DFT results

Co7NiSi16 (111) (Fm-3m), terminated by 4 Si over Co3Ni
functional: r2SCAN
E_vac − E_F: 5.18 eV

Na6CdCl8 (Fm-3m), Cd vacancy, in the growth that favours it most
functional: r2SCAN with HSE06 band edges
defect formation energy ΔH_D,q (q = +2, E_F = E_V): 3.33 eV
defect formation energy ΔH_D,q (q = +1, E_F = E_V): 3.24 eV
defect formation energy ΔH_D,q (q = -1, E_F = E_V): 4.82 eV
defect formation energy ΔH_D,q (q = -2, E_F = E_V): 7.67 eV

LaRh0.5Pt0.5 (Cmcm), disordered solid solution
functional: r2SCAN
average La–Rh nearest-neighbor distance: 3.06 Å
average La–Pt nearest-neighbor distance: 3.10 Å
mean separation between nearest-neighbor rhodium atoms: 3.02 Å
average Rh–Pt nearest-neighbor distance: 2.99 Å
mean separation between nearest-neighbor platinum atoms: 2.98 Å

SbO2F (Cc), F self-interstitial
functional: r2SCAN with HSE06 band edges
remark: further charges may be stable
(1+/1-) level relative to the valence band maximum: 1.84 eV
(1+/1-) level's depth below the conduction band minimum: 1.39 eV

MnU2N3 (101) (Immm), terminated by U over N
functional: r2SCAN
E_vac − E_F: 2.35 eV

cattierite (CoS2), (100) surface plane, terminated by S over Co
functional: r2SCAN
outward relaxation of surface S atoms relative to the slab center: 0.07 Å

kotoite (Mg3(BO3)2), O monovacancy, Wyckoff site 8h, x = 0.2, y = 0.7, z = 0.36
functional: r2SCAN with HSE06 band edges
(2+/0) level relative to the valence band maximum: 3.78 eV
(2+/0) level's depth below the conduction band minimum: 3.49 eV
(0/1-) level relative to the valence band maximum: 6.24 eV
(0/1-) level's depth below the conduction band minimum: 1.03 eV
(1-/2-) level relative to the valence band maximum: 6.45 eV
(1-/2-) level's depth below the conduction band minimum: 0.82 eV

VSbS4 (C2/m), neutral Sb monovacancy, Sb-rich
functional: r2SCAN+rVV10
formation energy: 2.92 eV

Ca4TiN4 (P-1), self-trapped hole
functional: r2SCAN
polaron stabilization energy: 0.06 eV
level position above the VBM: 0.49 eV
lattice distortion energy: 0.43 eV

SrMgB2O5 (P2_1/c), O self-interstitial
functional: r2SCAN with HSE06 band edges
remark: further charges may be stable
(0/1-) level relative to the valence band maximum: 2.42 eV
(0/1-) level's depth below the conduction band minimum: 4.20 eV
(1-/2-) level relative to the valence band maximum: 2.70 eV
(1-/2-) level's depth below the conduction band minimum: 3.93 eV

MgP2O6 (C2/c), Mg self-interstitial
functional: r2SCAN with HSE06 band edges
remark: further charges may be stable
(2+/0) level relative to the valence band maximum: 4.20 eV
(2+/0) level's depth below the conduction band minimum: 3.54 eV

monoclinic Ga2O3, C–Ti complex (C_O–Ti_Ga)
functional: HSE06
remark: C_O–Ti_Ga(+6) has rearranged away from the named sites; C_O–Ti_Ga(+6) may not be converged; the host may rearrange around C_O–Ti_Ga(+6)
defect magnetic moment μ in the q = +6 state: 1 μB

LiScF4 (I41/a), (101) surface, ending in F over F, Li and F
functional: r2SCAN
occupied surface-state energy referenced to the valence band top: 0.53 eV
direction-averaged surface stress (tensile positive): 0.5 N/m

Mg5SeS4 (I4/mmm), antisite Se on the S sublattice, 4e (0, 0, 0.1)
functional: r2SCAN with HSE06 band edges
number of unpaired electrons per defect of charge +1: 1
number of unpaired electrons per defect of charge 0: 0.00

SrCu2(BO3)2 (112) (I4/mcm), terminated by O (out of 3 O) over B, 2 O, Cu, 2 O (out of 3 O) and Sr2Cu2B2O2
functional: r2SCAN
surface energy σ: 0.73 J m-2

Ta2O5 (C2), (001) surface, ending in O over Ta
functional: r2SCAN
direction-averaged surface stress (tensile positive): 2.0 N/m